With DFT-r2SCAN, we obtain for BaSr2Ga2Ge2 (space group Immm) a unscreened plasma energy of free electrons of 2.34 eV, a least unscreened plasma energy over polarisations of 0.88 eV, a lowest plasmon of 0.67 eV, an interband onset of 0.75 eV, a width of clear window above plasmon of 0.08 eV and a sunlight absorbed by an opaque piece of 59 %.
Calculations on Ca₃Pt₂In (space group #71) with DFT-r2SCAN yield a unscreened plasma energy of free electrons of 4.41 eV, a least unscreened plasma energy over polarisations of 3.54 eV, a lowest plasmon of 10.20 eV, a plasmonic quality −ε1/ε2 at 633 nm of 0.21, a sunlight absorbed by an opaque piece of 43 % and a daylight through a 10 nm film of 39 %.
With DFT-r2SCAN, we obtain for Sr₂AgZn (space group #123) a unscreened plasma energy of free electrons of 5.06 eV, a least unscreened plasma energy over polarisations of 4.99 eV, a lowest plasmon of 7.19 eV, a plasmonic quality −ε1/ε2 at 633 nm of 0.82, a sunlight absorbed by an opaque piece of 34 % and a daylight through a 10 nm film of 51 %.
With DFT-r2SCAN, we obtain for Mg3Al2 (space group P4132) a unscreened plasma energy of free electrons of 5.22 eV, a lowest plasmon of 13.09 eV, a plasmonic quality −ε1/ε2 at 633 nm of 1.4, a sunlight absorbed by an opaque piece of 16 %, a daylight through a 10 nm film of 14 % and a mean interband ε2 from 800 to 2500 nm of 91.
With DFT-r2SCAN, we obtain for Ta3Ga2 (space group P4/mbm) a unscreened plasma energy of free electrons of 3.90 eV, a least unscreened plasma energy over polarisations of 3.25 eV, a lowest plasmon of 19.95 eV, a sunlight absorbed by an opaque piece of 46 %, a daylight through a 10 nm film of 26 % and a width of hyperbolic range of 0.00 eV.
With DFT-r2SCAN, we obtain for Y2Cu3Ga5 (space group Ibam) a unscreened plasma energy of free electrons of 4.87 eV, a least unscreened plasma energy over polarisations of 4.64 eV, a lowest plasmon of 14.22 eV, a sunlight absorbed by an opaque piece of 39 %, a daylight through a 10 nm film of 26 % and a width of hyperbolic range of 0.00 eV.
Calculations on Ca3Pd4Ga7 (space group C2/m) with DFT-r2SCAN yield a unscreened plasma energy of free electrons of 4.02 eV, a least unscreened plasma energy over polarisations of 3.08 eV, a lowest plasmon of 13.08 eV, a plasmonic quality −ε1/ε2 at 633 nm of 0.58, a sunlight absorbed by an opaque piece of 31 % and a daylight through a 10 nm film of 24 %.
With DFT-r2SCAN, we obtain for Ca₂CuIn₃ (space group #25) a unscreened plasma energy of free electrons of 5.02 eV, a least unscreened plasma energy over polarisations of 3.34 eV, a lowest plasmon of 11.33 eV, a plasmonic quality −ε1/ε2 at 633 nm of 0.45, a sunlight absorbed by an opaque piece of 36 % and a daylight through a 10 nm film of 29 %.
Calculations on Nb₅Mo₄Pt (space group #123) with DFT-r2SCAN yield a unscreened plasma energy of free electrons of 4.70 eV, a least unscreened plasma energy over polarisations of 4.54 eV, a lowest plasmon of 11.18 eV, a plasmonic quality −ε1/ε2 at 633 nm of 0.30, a sunlight absorbed by an opaque piece of 33 % and a daylight through a 10 nm film of 17 %.
Calculations on MgTi₂Pt₃ (space group #123) with DFT-r2SCAN yield a unscreened plasma energy of free electrons of 4.90 eV, a least unscreened plasma energy over polarisations of 4.84 eV, a lowest plasmon of 11.53 eV, a plasmonic quality −ε1/ε2 at 633 nm of 0.32, a sunlight absorbed by an opaque piece of 38 % and a daylight through a 10 nm film of 24 %.
Calculations on Ti₃TaN (space group #12) with DFT-r2SCAN yield a unscreened plasma energy of free electrons of 2.15 eV, a least unscreened plasma energy over polarisations of 1.58 eV, a lowest plasmon of 18.25 eV, a plasmonic quality −ε1/ε2 at 633 nm of 0.06, a sunlight absorbed by an opaque piece of 42 % and a daylight through a 10 nm film of 24 %.
Calculations on NbWPd (space group P4/nmm) with DFT-r2SCAN yield a unscreened plasma energy of free electrons of 4.56 eV, a least unscreened plasma energy over polarisations of 4.04 eV, a lowest plasmon of 14.17 eV, a sunlight absorbed by an opaque piece of 41 %, a daylight through a 10 nm film of 13 % and a width of hyperbolic range of 0.00 eV.